Simulation summary

* monoclinic Li3NpSb2Se6 (space group C2/m): DFT-r2SCAN energy above the convex hull 16 meV per atom, E_coh 3.50 eV/atom, D_calc 5.66 g cm⁻³, SOC-corrected formation energy -1.029 eV/atom
* LaAgAl5 (space group P4/mmm): DFT-r2SCAN minimum silver–aluminum bond distance d_min 2.66 Å, closest Al–Al contact distance 2.85 Å, minimum lanthanum–aluminum bond distance d_min 3.09 Å
* orthorhombic ZrTi2Co (space group Cmcm): DFT-r2SCAN minimum titanium–cobalt bond distance d_min 2.35 Å, minimum zirconium–cobalt bond distance d_min 2.63 Å
* hexagonal ordered BaAuAs0.5P0.5 (space group P-6m2): r2SCAN+rVV10 solar absorptance αs (opaque) 62 %, fraction of daylight transmitted by a 10-nm-thick film 28 %, energy width ΔE of the hyperbolic window 0.00 eV, mean ε2 over 800–2500 nm (interband only, no Drude term) 9.2
* orthorhombic Sc2Ag4Zn5 (space group Fmmm): DFT-r2SCAN volume-normalized absorption cross section of a small nanosphere in water (400–700 nm) 21 μm²/μm³, volume-normalized absorption cross section of a small nanosphere in water (700–1350 nm) 4.6 μm²/μm³
* triclinic C10H14N2O2S (space group P-1): r2SCAN+rVV10 shifted to the HSE06 gap RI at 589 nm (vibration direction 32° from b) 1.64, refractive index at 589 nm in a direction 37° from the a axis 1.74, principal index of refraction at λ = 589 nm with vibration direction 36° from c 1.78
* tetragonal Fe2NiPt4Cu (space group P4mm): DFT-r2SCAN modulus of rigidity (G) 85.3 GPa, Young's modulus 227 GPa, Poisson's ratio 0.33, D_calc 15.5 g cm⁻³, hydrostatic bulk modulus 220 GPa, A^U 0.65
* monoclinic C6H5Cl2N (space group P2_1/c): r2SCAN+rVV10 C 2p orbital occupancy per atom 2.7, VBM-referenced center of mass of the occupied C 2p partial DOS -5.14 eV, H 1s orbital occupancy per atom 0.6, VBM-referenced center of mass of the occupied H 1s partial DOS -6.58 eV, N 2p orbital occupancy per atom 4.1, VBM-referenced center of mass of the occupied N 2p partial DOS -5.49 eV